Simulation summary

crystal	space group	system	theory	result
Sr2Rh3Ir	R-3m	(0001) surface, ending in half a plane of Ir over Sr	DFT-r2SCAN	change in distance of the outermost Ir atoms from the slab midplane on relaxation -0.37 angstrom
Pb(AsF6)F	P-1	(-131) surface, ending in half a plane of F over half a plane of As2F10, 2 F, Pb, Pb, half a plane of F and As2F10	r2SCAN+rVV10	change in distance of the outermost F atoms from the slab midplane on relaxation 0.06 angstrom
Ge4SnTe5	No. 71	(103) face, top layer GeTe, then GeTe and SnTe	r2SCAN+rVV10	change in distance of the outermost Ge atoms from the slab midplane on relaxation -0.28 angstrom; change in distance of the outermost Te atoms from the slab midplane on relaxation -0.03 angstrom
BrLuMoO4	No. 2	(01-1) face, top layer O, then Br and Lu	DFT-r2SCAN	change in distance of the outermost O atoms from the slab midplane on relaxation -0.04 angstrom